Calculated properties

| compound | symmetry | method | reflectivity (450 nm) [%] | reflectivity (550 nm) [%] | reflectivity (633 nm) [%] | reflectivity (650 nm) [%] |
|---|---|---|---|---|---|---|
| Ni5SiSb | P4/mmm | r2SCAN | 47 | 53 | 60 | 61 |